Formula & Symmetry & Functional & Result \\
\hline
Mn2TiS6 & P-3m1 & r2SCAN+rVV10 & largest principal effective mass of holes 1.56 m0; separation ΔE between the top valence band and the next lower band at the hole band edge 0.27 eV; smallest splitting between the lowest and next conduction bands near the conduction band minimum 0.30 eV; closest approach in energy of the top valence band to the next lower band around the VBM 0.00 eV \\
La$_{3}$O$_{14}$Sb$_{3}$Zn$_{2}$ & #166 & r2SCAN & largest principal effective mass of holes 2.24 m0; separation ΔE between the top valence band and the next lower band at the hole band edge 0.00 eV; smallest splitting between the lowest and next conduction bands near the conduction band minimum 1.10 eV; closest approach in energy of the top valence band to the next lower band around the VBM 0.00 eV; splitting between the spin-up and spin-down conduction band minima 0.00 eV; abs(E$_{v}$↑ − E$_{v}$↓) 0.00 eV \\
HSTl & #36 & r2SCAN & largest principal effective mass of holes 1.62 m0; valence-band DOS effective mass 0.97 m0; separation ΔE between the top valence band and the next lower band at the hole band edge 0.23 eV; closest approach in energy of the top valence band to the next lower band around the VBM 0.00 eV \\
GeHg$_{2}$O$_{4}$ & #70 & r2SCAN & largest principal effective mass of holes 6.61 m0; separation ΔE between the top valence band and the next lower band at the hole band edge 0.31 eV; smallest splitting between the lowest and next conduction bands near the conduction band minimum 2.68 eV; closest approach in energy of the top valence band to the next lower band around the VBM 0.00 eV \\
Cl$_{2}$NbSe$_{2}$ & #12 & r2SCAN+rVV10 & largest principal effective mass of holes 6.52 m0; separation ΔE between the top valence band and the next lower band at the hole band edge 1.11 eV; smallest splitting between the lowest and next conduction bands near the conduction band minimum 0.87 eV; closest approach in energy of the top valence band to the next lower band around the VBM 0.89 eV; splitting between the spin-up and spin-down conduction band minima 0.00 eV; abs(E$_{v}$↑ − E$_{v}$↓) 0.00 eV \\
As$_{2}$RaZn$_{2}$ & #139 & r2SCAN+rVV10 & largest principal effective mass of holes 0.87 m0; separation ΔE between the top valence band and the next lower band at the hole band edge 0.18 eV; smallest splitting between the lowest and next conduction bands near the conduction band minimum 0.93 eV; closest approach in energy of the top valence band to the next lower band around the VBM 0.11 eV; average effective mass of the heavier carrier 0.34 m0; electron–hole directional contrast 37.0 \\
InSb2Se4Br & C2/m & r2SCAN+rVV10 & largest principal effective mass of holes 1.99 m0; separation ΔE between the top valence band and the next lower band at the hole band edge 0.39 eV; smallest splitting between the lowest and next conduction bands near the conduction band minimum 0.16 eV; closest approach in energy of the top valence band to the next lower band around the VBM 0.08 eV; average in-plane m$_{e}$* 0.26 m0 \\
Ba2SnGeO6 & Fm-3m & r2SCAN & largest principal effective mass of holes 1.88 m0; separation ΔE between the top valence band and the next lower band at the hole band edge 0.00 eV; smallest splitting between the lowest and next conduction bands near the conduction band minimum 4.86 eV; closest approach in energy of the top valence band to the next lower band around the VBM 0.00 eV; splitting between the spin-up and spin-down conduction band minima 0.00 eV; abs(E$_{v}$↑ − E$_{v}$↓) 0.00 eV \\
MgAl2Te2S2 & R-3m & r2SCAN & largest principal effective mass of holes 6.75 m0; valence-band DOS effective mass 2.07 m0; separation ΔE between the top valence band and the next lower band at the hole band edge 0.00 eV; closest approach in energy of the top valence band to the next lower band around the VBM 0.00 eV; conduction-band complexity factor 10.8 \\
AgInSe$_{3}$Zn & #8 & r2SCAN+rVV10 & largest principal effective mass of holes 22.41 m0; separation ΔE between the top valence band and the next lower band at the hole band edge 1.46 eV; smallest splitting between the lowest and next conduction bands near the conduction band minimum 2.28 eV; closest approach in energy of the top valence band to the next lower band around the VBM 0.37 eV; splitting between the spin-up and spin-down conduction band minima 0.00 eV; abs(E$_{v}$↑ − E$_{v}$↓) 0.00 eV \\
BaMg2Sb2 & P-3m1 & r2SCAN+rVV10 & largest principal effective mass of holes 0.66 m0; separation ΔE between the top valence band and the next lower band at the hole band edge 0.00 eV; smallest splitting between the lowest and next conduction bands near the conduction band minimum 1.44 eV; closest approach in energy of the top valence band to the next lower band around the VBM 0.00 eV; electron DOS effective mass m*$_{DOS}$ (limited) 1.27 m0 \\
normal spinel Mg$_{2}$O$_{4}$Sn & - & r2SCAN & largest principal effective mass of holes 2.37 m0; separation ΔE between the top valence band and the next lower band at the hole band edge 0.00 eV; smallest splitting between the lowest and next conduction bands near the conduction band minimum 2.06 eV; closest approach in energy of the top valence band to the next lower band around the VBM 0.00 eV \\